Calculated properties

Within B3LYP-D4/C-PCM with no outer waters, aqueous [Fe(NO3)2(H2O)3] (pentagonal bipyramidal, quintet, ligand bound by 4 O; ligand, in any protonation state: nitrate) is found to have a bond length r(O-H) at the H bearing the most positive charge of 0.972 Å, a zero-point vibrational energy of 272.9 kJ mol⁻¹ and a Fe coordination number of 7.

Within LDA on r2SCAN+rVV10 geometries, (001)-oriented polar orthorhombic ZrO2 (space group Pca2_1) between short-circuited titanium-terminated TiN(111) electrodes (8 cation planes thick, rock-salt TiN strained to fit the film, abrupt single-domain model, polarization counted from cubic fluorite, with 1/2 H added for each outermost cation at its top interface, at the top electrode) (remark: the same calculation in r2SCAN+rVV10 missed its lab check; a band edge is near the Fermi level in r2SCAN+rVV10, so carriers may spill into the film; electrons in the film probably pin an interface's barrier; includes any change in the interface's bonding) is found to have an electron barrier change ΔΦn upon polarization switching (away from the electrode minus toward it) of 0.09 eV.

a vacuum-separated ZrO2 (001) slab containing 6 cation planes and constructed from the antipolar orthorhombic structure (space group Pbca) (indexed on a 10.1 × 5.3 × 5.1 Å cell, bare, doped with 2 N for O and 1 O vacancy per 53 Å² cell, dopants in the second cation layer) was studied in r2SCAN+rVV10 (remark: not checked against measurements; includes a lasting rearrangement of the host; includes a move of the O vacancy to the surface), where its mean Δ bond vector, doped vs undoped, in cation layer 1 from the dopant-side face equals 0.79 Å, its mean Δ bond vector, doped vs undoped, in cation layer 2 from the dopant-side face equals 0.85 Å, its mean Δ bond vector, doped vs undoped, in cation layer 3 from the dopant-side face equals 0.38 Å, its mean Δ bond vector, doped vs undoped, in cation layer 4 from the dopant-side face equals 0.06 Å, its mean Δ bond vector, doped vs undoped, in cation layer 5 from the dopant-side face equals 0.03 Å and its mean Δ bond vector, doped vs undoped, in cation layer 6 from the dopant-side face equals 0.02 Å.

Within r2SCAN on HSE06 geometries, S on O's site next to S on O's site in wurtzite ZnO in P63mc (charge +1, spin 1/2, about Cs symmetry, nucleus: Zn with 2 O at 1.89 Å and 2 S at 2.27 Å, 2.27 Å from the atom with the most spin) (remark: this charge is never the stable one; the sign means little, as η is near 1) is found to have a ⁶⁷Zn electric quadrupole coupling e²qQ/h of -31.4 MHz.